Calculated properties

1. SnWS<sub>2</sub>Se<sub>2</sub> (P-6m2, No. 187): r2SCAN+rVV10 density 6.740 g/cm³, mean distance to the nearest neighbour 2.562 Å, lattice constant a 3.441 Å, lattice constant c 12.61 Å, mean distance from the W site to its 6 nearest neighbours 2.562 Å
2. ordered Sn<sub>0.25</sub>Si<sub>0.75</sub> (Cmcm, No. 63): r2SCAN density 3.600 g/cm³, mean distance to the nearest neighbour 2.402 Å, lattice constant a 8.095 Å, lattice constant b 11.47 Å, lattice constant c 4.033 Å, mean distance from the Sn site to its 4 nearest neighbours 2.583 Å
3. Rb<sub>2</sub>MgThSe<sub>4</sub> (P2/m, No. 10): r2SCAN density 5.005 g/cm³, mean distance to the nearest neighbour 3.007 Å, lattice constant a 7.219 Å, lattice constant b 4.293 Å, lattice constant c 8.347 Å, β of the conventional cell 107.6 °
4. NbWHfC<sub>3</sub> (P3m1, No. 156): r2SCAN density 9.604 g/cm³, mean distance to the nearest neighbour 2.042 Å, lattice constant a 3.419 Å, lattice constant c 8.391 Å, mean distance from the Hf site to its 4 nearest neighbours 2.163 Å
5. MgIn<sub>2</sub> (Cmmm, No. 65): r2SCAN density 5.798 g/cm³, mean distance to the nearest neighbour 3.036 Å, lattice constant a 5.208 Å, lattice constant b 8.945 Å, lattice constant c 3.123 Å, mean distance from the Mg site to its 16 nearest neighbours 3.570 Å
6. TaCoIrAl (Pmmm, No. 47): PBEsol density 13.67 g/cm³, mean distance to the nearest neighbour 2.626 Å, lattice constant a 3.416 Å, lattice constant b 3.990 Å, lattice constant c 4.090 Å, mean distance from the Co site to its 12 nearest neighbours 2.716 Å
7. Ti<sub>2</sub>InSb<sub>3</sub> (P-4m2, No. 115): r2SCAN density 7.284 g/cm³, mean distance to the nearest neighbour 2.895 Å, lattice constant a 3.955 Å, lattice constant c 8.394 Å, mean distance from the In site to its 8 nearest neighbours 2.894 Å
8. VTaCO (P-6m2, No. 187): r2SCAN density 9.231 g/cm³, mean distance to the nearest neighbour 2.053 Å, lattice constant a 3.556 Å, lattice constant c 4.270 Å, mean distance from the O site to its 5 nearest neighbours 2.086 Å
9. Fr<sub>2</sub>AgScBr<sub>2</sub>Cl<sub>4</sub> (I4/mmm, No. 139): r2SCAN density 4.832 g/cm³, mean distance to the nearest neighbour 2.814 Å, lattice constant a 7.536 Å, lattice constant c 10.90 Å, mean distance from the Sc site to its 6 nearest neighbours 2.557 Å
10. ordered CsCuTe<sub>0.5</sub>Se<sub>0.5</sub> (Pm, No. 6): HSE06 density 4.054 g/cm³, mean distance to the nearest neighbour 2.795 Å, mean distance from Se to its 2 nearest neighbours 2.283 Å, mean distance from Te to its 2 nearest neighbours 2.455 Å
11. ordered Mg<sub>0.25</sub>Zn<sub>0.75</sub>S (P-43m, No. 215), ε<sub>biax</sub> = -3% in the (001) plane: r2SCAN density 3.659 g/cm³, mean distance to the nearest neighbour 2.334 Å, shortest distance from S to its first shell of neighbours 2.324 Å, longest distance from S to its first shell of neighbours 2.400 Å, strain normal to the (001) plane 3.669 %
12. Sc<sub>2</sub>GeTe<sub>4</sub> (R-3m, No. 166): r2SCAN+D3(BJ) density 5.161 g/cm³, mean distance to the nearest neighbour 2.797 Å, lattice constant a 3.913 Å, lattice constant c 48.99 Å, mean distance from the Te site to its 3 nearest neighbours 2.799 Å
13. CaMoO<sub>4</sub> (P2<sub>1</sub>/c, No. 14): HSE06 density 1.669 g/cm³, mean distance to the nearest neighbour 1.830 Å, lattice constant a 6.509 Å, lattice constant b 11.09 Å, lattice constant c 12.79 Å, β of the conventional cell 120.4 °; vs experiment: CaMoO4 (tetragonal, I41/a): density = 4.35 g/cm³ (298 K)
14. Mg<sub>2</sub>PtO<sub>4</sub> (Imma, No. 74): r2SCAN density 6.597 g/cm³, mean distance to the nearest neighbour 1.997 Å, lattice constant a 5.935 Å, lattice constant b 6.127 Å, lattice constant c 8.519 Å, mean distance from the Mg site to its first shell of neighbours 2.040 Å
15. CuAg<sub>3</sub>O<sub>2</sub> (C2/m, No. 12): r2SCAN density 7.864 g/cm³, mean distance to the nearest neighbour 2.042 Å, mean distance from Cu to its 2 nearest neighbours 1.820 Å, mean distance from Ag to its 2 nearest neighbours 2.264 Å
16. MgY<sub>2</sub>Al<sub>7</sub> (P-4m2, No. 115): r2SCAN density 3.187 g/cm³, mean distance to the nearest neighbour 2.695 Å, lattice constant a 4.195 Å, lattice constant c 11.57 Å, mean distance from the Y site to its 16 nearest neighbours 3.396 Å
17. LaPtSb (F-43m, No. 216): r2SCAN density 9.479 g/cm³, mean distance to the nearest neighbour 2.960 Å, lattice constant a 6.835 Å, mean distance from the Pt site to its 8 nearest neighbours 2.960 Å
18. Sn<sub>3</sub>NbGa<sub>2</sub>N<sub>2</sub> (P3m1, No. 156): r2SCAN density 6.609 g/cm³, mean distance to the nearest neighbour 2.538 Å, lattice constant a 3.241 Å, lattice constant c 17.03 Å, mean distance from the Sn site to its 3 nearest neighbours 2.721 Å
19. chalcopyrite AgGaTe<sub>2</sub>: PBEsol density 6.022 g/cm³, mean distance to the nearest neighbour 2.663 Å, lattice constant a 6.271 Å, lattice constant c 12.14 Å, mean distance from Ag to its 4 nearest neighbours 2.736 Å; vs experiment: density = 6.05 g/cm³ (chalcopyrite, X-ray), a = 6.301, c = 11.96 Å (chalcopyrite, 298 K)
20. K<sub>2</sub>CdO<sub>2</sub> (I4/mmm, No. 139): r2SCAN density 3.470 g/cm³, mean distance to the nearest neighbour 2.251 Å, lattice constant a 3.875 Å, lattice constant c 14.19 Å, mean distance from the K site to its 5 nearest neighbours 2.759 Å
21. MgTe (F-43m, No. 216), -3.6% [001] uniaxial strain: r2SCAN density 3.769 g/cm³, mean distance to the nearest neighbour 2.792 Å, shortest distance from Mg to its first shell of neighbours 2.792 Å, longest distance from Mg to its first shell of neighbours 2.792 Å, mean transverse strain 1.458 %; vs experiment: unstrained MgTe (wurtzite, P63mc): density = 3.85 g/cm³
22. ordered Mg<sub>0.5</sub>Zn<sub>0.5</sub>Se (P-4m2, No. 115), superlattice with a 2 + 2 repeat: r2SCAN density 4.213 g/cm³, mean distance to the nearest neighbour 2.502 Å, lattice constant a 4.093 Å, lattice constant c 11.65 Å, mean distance from Zn to its 4 nearest neighbours 2.470 Å, mean distance from Mg to its 4 nearest neighbours 2.555 Å
23. tetragonal Cu<sub>2</sub>CdGeSe<sub>4</sub>: r2SCAN density 5.637 g/cm³, mean distance to the nearest neighbour 2.440 Å, lattice constant a 5.777 Å, lattice constant c 11.09 Å, mean distance from the Se site to its 4 nearest neighbours 2.474 Å; vs experiment: density = 5.707 g/cm³ (stannite, 300 K, X-ray), a = 5.748, c = 11.053 Å (α, stannite type)
24. SnSe (I4/m, No. 87): PBEsol density 5.181 g/cm³, mean distance to the nearest neighbour 2.707 Å, lattice constant a 11.40 Å, lattice constant c 3.900 Å, mean distance from Se to its 4 nearest neighbours 2.841 Å; vs experiment: SnSe (orthorhombic, Pnma): density = 6.19 g/cm³
25. Cs<sub>2</sub>IF (P4/mmm, No. 123): r2SCAN density 3.552 g/cm³, mean distance to the nearest neighbour 3.635 Å, mean distance from F to its 6 nearest neighbours 3.637 Å, mean distance from I to its 6 nearest neighbours 3.637 Å
26. Cu<sub>2</sub>InBSe<sub>4</sub> (I-4, No. 82): r2SCAN density 5.733 g/cm³, mean distance to the nearest neighbour 2.241 Å, lattice constant a 5.513 Å, lattice constant c 10.84 Å, mean distance from the In site to its 4 nearest neighbours 2.595 Å
27. Zr<sub>3</sub>W<sub>2</sub>AlC<sub>2</sub> (P3m1, No. 156): r2SCAN density 8.979 g/cm³, mean distance to the nearest neighbour 2.386 Å, lattice constant a 3.174 Å, lattice constant c 14.67 Å, mean distance from the W site to its 3 nearest neighbours 2.149 Å
28. Sn<sub>4</sub>Ge<sub>3</sub>PbSi<sub>2</sub> (R3m, No. 160): r2SCAN density 5.512 g/cm³, mean distance to the nearest neighbour 2.625 Å, lattice constant a 4.324 Å, lattice constant c 53.35 Å, mean distance from Si to its 4 nearest neighbours 2.619 Å, mean distance from Pb to its 4 nearest neighbours 2.686 Å
29. SrSiNb<sub>2</sub>O<sub>8</sub> (C2/m, No. 12): HSE06 density 4.082 g/cm³, mean distance to the nearest neighbour 1.841 Å, lattice constant a 8.785 Å, lattice constant b 5.637 Å, lattice constant c 7.057 Å, β of the conventional cell 90.53 °
30. ordered InGaTe<sub>1.5</sub>Se<sub>1.5</sub> (Cm, No. 8): r2SCAN+D3(BJ) density 5.699 g/cm³, mean distance to the nearest neighbour 2.571 Å, lattice constant a 21.00 Å, lattice constant b 4.064 Å, lattice constant c 6.791 Å, β of the conventional cell 96.10 °
31. Hf<sub>2</sub>WCu (P4/mmm, No. 123): r2SCAN density 14.24 g/cm³, mean distance to the nearest neighbour 2.835 Å, lattice constant a 3.314 Å, lattice constant c 6.414 Å, mean distance from the Hf site to its 14 nearest neighbours 3.028 Å
32. MgSnS<sub>2</sub> (P6<sub>3</sub>mc, No. 186): r2SCAN+rVV10 density 3.458 g/cm³, mean distance to the nearest neighbour 2.511 Å, lattice constant a 3.942 Å, lattice constant c 14.79 Å, mean distance from the Mg site to its 4 nearest neighbours 2.442 Å